MgN2Zr in R-3m, #166 / M06-2X / calculated band gap 4.82 eV
CoTa2Ti2 in I4/mmm, #139, neutral Ta_Co, pure-element reservoirs, 25-atom supercell / DFT-HSE06 (remark: doubtful: it includes the strain energy of another functional's geometry) / defect formation energy 1.98 eV
AlGaInO6Sc in R3, #146 / DFT-r2SCAN / bulk modulus 149 GPa
MnAl12 in Im-3, Zn substituting for Mn, 1 in 4 / DFT (LDA) / density of states within about 0.4 eV of the Fermi level 0.362 states/eV per atom
AgBi2O3F in P21/m, (010) surface, 3.5 Å film / DFT-HSE06 / ionization potential 5.94 eV
(110) Al3CoCu2Hf2Zr surface in Amm2, #38, 7.5 Å thick film / MACE-MPA-0 (machine-learned potential) / surface energy 2.04 J/m²
(010) Cd4S3Se surface in C2/m, #12, 3.9 Å thick film / DFT-r2SCAN / electron affinity 4.17 eV
(100) Al4GaPSb4 surface in Imm2, #44, 4.3 Å thick film / DFT-r2SCAN / calculated band gap 1.84 eV
BaBi4Br2O6 in I4/mmm, #139, neutral V_Bi (site 2 of 2), 26 atoms/cell / DFT (LDA) / density of states within about 0.4 eV of the Fermi level 0.128 states/eV per atom
Ba2NbO4 in I4/mmm, #139 / MACE-MPA-0 (machine-learned potential) / volume 17.0 Å³ per atom
(10-10) AlCu4 surface in P-3m1, #164, 9.1 Å thick film / DFT (LDA) (remark: doubtful: it includes the strain energy of another functional's geometry) / surface energy 1.35 J/m²
GeRh2, (100)-oriented slab, ~11 Å thick, outermost Rh replaced by Au / DFT-r2SCAN / density of states within about 0.2 eV of the Fermi level 0.707 states/eV per atom
ZrTaN3 in Pnma, (100) surface, 5.7 Å film / DFT-PBEsol / surface energy 1.27 J/m²
Ag2Al8Cu3 in Cmmm, #65, Zn_Ag, site fraction 1/4 / DFT-HSE06 / density of states within about 0.4 eV of the Fermi level 0.234 states/eV per atom
CNbV2 in Cmcm, #63 / DFT-r2SCAN / lattice constant a 3.087 Å / lattice constant b 8.871 Å / lattice constant c 6.918 Å / density 7.250 g/cm³ / mean distance to the nearest neighbour 2.246 Å / shortest distance between two atoms 2.175 Å
FeCoNi8 in P4/m / EAM (force field) / bulk modulus 172 GPa
SZr2 in P-3m1, #164, Te_S, site fraction 1/9 / GFN1-xTB (tight binding) / density of states within about 0.4 eV of the Fermi level 4.207 states/eV per atom
Rh4Ni in I4/m, (101) surface, 9.4 Å film / r2SCAN-L / density of states within about 0.2 eV of the Fermi level 1.687 states/eV per atom
S2Se4Sn3 in C2/m, #12 / DFT (LDA) / bulk modulus 38 GPa
CoH6LiNa2 in P-3m1, #164 / DFT-PBEsol / calculated widest gap near the Fermi level 1.724 eV / calculated gap between filled and empty levels 1.724 eV
RuIrCo in I4mm, Pd substituting for Ru, 1 in 9 / DFT-PBEsol / substitution energy 0.19 eV
(110) BInN2 surface in I-42d, #122, 6.3 Å thick film / DFT-PBEsol / ionization potential 4.94 eV
Mo5Al in C2/m / SevenNet-0 (machine-learned potential) / shear modulus (Hill average) 25.82 GPa / Young's modulus (Hill average) 74.41 GPa / Poisson's ratio (Hill average) 0.441 / longitudinal speed of sound in a polycrystal 5.258 km/s / transverse speed of sound in a polycrystal 1.708 km/s / elastic Debye temperature 230.4 K
Ca2CdAsBi in Cmc21 / vdW-DF3-opt1 (remark: doubtful: the gap is so narrow that the bands may be inverted) / mean electron mass 0.05 electron masses
IrMgScZr in F-43m, #216 / DFT-r2SCAN / volume 18.8 Å³ per atom
IrCoNiAl3 in Amm2, (010) surface, 4.1 Å film / DFT-HSE06 / work function 4.88 eV
MnO6SrTe in P312, #149, neutral H_i, pure-element reservoirs, 27-atom supercell / r2SCAN+rVV10 / defect formation energy 0.54 eV
2H-tungsten ditelluride, atomically thin sheet, 4L / DFT (LDA) / ionization potential 4.93 eV
(110) AgAuSn surface in F-43m, #216, 11.3 Å thick film / DFT-PBEsol (remark: doubtful) / density of states within about 0.2 eV of the Fermi level 0.457 states/eV per atom
Fe3TaV2 in P4/mmm, #123 / DFT-PBEsol / energy of formation -0.20 eV per atom
Ti3ZnN in P63/mmc, As substituting for N, 1 in 6 / DFT-HSE06 / density of states within about 0.4 eV of the Fermi level 0.321 states/eV per atom
(11-20) AlPdSr2 surface in R3m, #160, 4.4 Å thick film / SG4 / work function 2.72 eV